DFT results

hydrogen-terminated Si0.5Ge0.5 (100)-(2×1) with singly capped dimer atoms, modified by adding 2.4 × 10¹⁴ cm⁻² of HF, recoil ejection of GeH2 from the surface, kick along the outward normal to the group GeH2 as a whole, which has 1 Ge-Si and 1 Ge-Ge bonds to the surface and whose Ge lies 2.98 Å below the highest atom, 1.22 nm² cell at 0 K; RPBE on r2SCAN geometries (remark: not checked against measurements); single-point removal energy of neutral GeH2 with no geometry optimization: 3.62 eV
H-terminated Si(100)-(2×1) (one H per dimer atom) after addition of 2.5 HCl per nm², recoil ejection of H from the surface, outward normal impulse on the hydrogen atom, bound to 1 surface silicon atom and recessed 0.32 Å from the highest atom, 1.18 nm² simulation cell at 0 K; PBEsol on r2SCAN geometries (remark: the same calculation in r2SCAN missed its lab check on differences between elements' cohesive energies); energy to remove a neutral H atom to infinity without relaxation: 3.70 eV
initially bare α-quartz SiO2(0001), closed by siloxane bridges, then modified (added HF: 0.7 per nm²), recoil ejection of F from the surface, fluorine at the very top of the slab, attached through 1 F–Si bond, recoiling perpendicularly outward, 0 K, 1.44 nm² cell; r2SCAN+rVV10 on r2SCAN geometries (remark: not checked against measurements); energy to remove a neutral F atom to infinity without relaxation: 7.09 eV